DFT results

crystal & system & functional & remark & ⁹¹Zr dipolar hyperfine term T (A∥ = a$_{iso}$ + 2T) [MHz] \\
\hline
m-ZrO$_{2}$ & niobium at the zirconium position (Nb$_{\mathrm{Zr}}$), charge 0, spin 1/2, about C1 symmetry, nucleus: Zr with 7 O at 2.04 to 2.28 Å, 3.32 Å from the atom with the most spin & PBEsol on HSE06 geometries & hardly checked against measurements for such a metal; the isotropic part lacks core polarization & -0.41 \\